rhombohedral InCuTe2 [R3m] / hybrid DFT (HSE06) / theoretical band gap including spin-orbit coupling 0.00 eV; vs observed: InCuTe2 (chalcopyrite, I-42d): band gap 0.95 eV (298 K)
Pd3Pb2Se2 [R-3m] / hybrid DFT (HSE06) / theoretical band gap including spin-orbit coupling 0.00 eV
orthorhombic PtIrB [Fdd2] / DFT (r2SCAN) / theoretical band gap including spin-orbit coupling 0.00 eV
monoclinic U2AgTl3S6 [C2/m] / r2SCAN+rVV10 / theoretical band gap including spin-orbit coupling 0.10 eV